Calculated properties

* Li$_{4}$Si$_{2}$Se$_{5}$S (space group Cm): r2SCAN polycrystalline transverse sound velocity 2.174 km s⁻¹, Debye temperature from elastic wave velocities 256.2 K
* SrCa5Ga4P8 (space group C2): MACE-MPA-0+D3(BJ) (machine-learned potential) polycrystalline transverse sound velocity 3.091 km s⁻¹, Debye temperature from elastic wave velocities 364.9 K